Simulation summary

DyB2C2 (space group P4/mbm) was studied in r²SCAN, where its electrons per atom (filled shells, Dy 5d) equals 1.8, its band centre from the Fermi level (filled shells, Dy 5d) equals -4.77 eV, its electrons per atom (filled shells, B 2p) equals 2.3, its electrons per atom (filled shells, C 2p) equals 3.4 and its band centre from the Fermi level (filled shells, C 2p) equals -5.59 eV.